Computed values

1. Hf2ZrSe5Te in Cm, sheet, 1 layer: PBE+D3(BJ) mean nearest-neighbour distance 2.689 Å, thickness t measured between outermost atomic centres 3.488 Å, a-axis lattice constant 3.763 Å, unit-cell parameter b 19.57 Å
2. Ga5As4Sb in Imm2, (100) surface, 8.2 Å film: PET-OMAD-S (machine-learned potential) surface energy per unit area 0.59 J m⁻²
3. C15 HfZn2 in Fd-3m, neutral Zn vacancy, 24-atom cell: r²SCAN mean outward NN displacement Δr around the defect -0.062 Å, largest displacement magnitude among host-lattice atoms 0.065 Å
4. Y4MgZnSe8 (yttrium magnesium zinc selenide) in No. 216: PET-OMAD-S (machine-learned potential) K0 56 GPa
5. (11-20) GeSiCSn surface in No. 156, 3.7 Å thick: GGA-PBE calculated Eg^dir 0.783 eV
6. InAlPAs in No. 156, S on the As site, 1-in-9 replacement: GGA-PBE a-axis lattice constant 4.101 Å, c lattice constant 6.808 Å, average of the 4 shortest interatomic distances from the doping site 2.574 Å, relative change in volume per atom -0.346 %
7. α-aluminum(III) oxide in No. 167: GGA-PBEsol (remark: doubtful: it includes the strain energy of another functional's geometry) heat of formation -3.15 eV per atom [experimental value: formation enthalpy -1675.7 kJ/mol (α)]
8. CoAl (cobalt monoaluminide) in No. 12, neutral missing Al atom, 36 atoms per supercell: GGA-PBEsol mean outward NN displacement Δr around the defect -0.027 Å, largest displacement magnitude among host-lattice atoms 0.074 Å
9. MnCo2Ni in Pmm2, (110) surface, 4.1 Å film: GGA-PBE surface energy per unit area 1.99 J m⁻²
10. Ga3Al2N5 (gallium aluminum nitride) in No. 8, Sn on the Al site (site 1 of 2), 1-in-6 replacement: GGA-PBEsol substitution energy 4.81 eV
11. β-Hg in I4/mmm: GGA-PBEsol electronic DOS in a window of about ±0.2 eV centered on the Fermi energy 0.244 states/eV per atom, mean Fermi velocity ⟨vF⟩ 11.63 10⁵ m/s
12. AlBN2, nanosheet: r²SCAN E_vac − E_VBM 5.53 eV
13. InGaAlAs3 (indium gallium aluminum arsenide) in No. 44: LDA calculated energy gap between occupied and unoccupied states 0.109 eV
14. GeSiO4 in C2221, neutral O vacancy (site 1 of 2), 24-atom cell: HSE06@PBE calculated widest DOS gap near the Fermi level EF 6.210 eV, calculated energy gap between occupied and unoccupied states 6.210 eV
15. HfMoCO in No. 156, Nb on the Hf site, 25% Nb doping: LDA electronic DOS in a window of about ±0.4 eV centered on the Fermi energy 0.409 states/eV per atom
16. (10-10) lonsdaleite elemental silicon surface, 6.7 Å film with H-terminated surfaces: GGA-PBEsol E_vac − E_VBM 4.67 eV